PBEsol with spin-orbit coupling gives the calcium gold antimonide CaAuSb [P63mc] an E_inv (PBEsol, negative for inverted bands) of -0.86 eV.